First-principles data

Cu2C3S3 [P-1] by r²SCAN+SOC (remark: The undoped crystal's own electrons and holes change the coefficient by 10 μV/K or more up to 10²¹ per cm³ at 300 K, up to 10²¹ at 600 K and up to 10²¹ at 900 K, and the second set's often at heavier doping and lower temperature too. Those values, of which some even have their sign reversed, hang on the overlap, and on giving electrons and holes the same relaxation time. r2SCAN can close a real gap. HSE06 gives these bands no gap) -> undoped σ/τ along the least conducting axis at 300 K 20 ×10¹⁸ per Ω m s, undoped σ/τ along the least conducting axis at 600 K 20 ×10¹⁸ per Ω m s, undoped σ/τ along the least conducting axis at 900 K 20 ×10¹⁸ per Ω m s
orthorhombic dicalcium silicide [Pnma] by r²SCAN+SOC (remark: The undoped crystal's own electrons and holes change the coefficient by 10 μV/K or more up to 10¹⁸ per cm³ at 600 K and up to 10¹⁹ at 900 K, and the second set's often at heavier doping and lower temperature too. Those values, of which some even have their sign reversed, hang on the gap, and on giving electrons and holes the same relaxation time. r2SCAN usually makes a gap too narrow. HSE06 gives these bands a gap of 0.71 eV) -> undoped electrical conductivity over relaxation time along the a axis at 300 K 5.9e-05 ×10¹⁸ per Ω m s, undoped electrical conductivity over relaxation time along the a axis at 600 K 0.027 ×10¹⁸ per Ω m s, undoped electrical conductivity over relaxation time along the a axis at 900 K 0.28 ×10¹⁸ per Ω m s, intrinsic electrical conductivity in the b direction divided by the relaxation time at 300 K 7.6e-05 ×10¹⁸ per Ω m s, intrinsic electrical conductivity in the b direction divided by the relaxation time at 600 K 0.037 ×10¹⁸ per Ω m s, intrinsic electrical conductivity in the b direction divided by the relaxation time at 900 K 0.37 ×10¹⁸ per Ω m s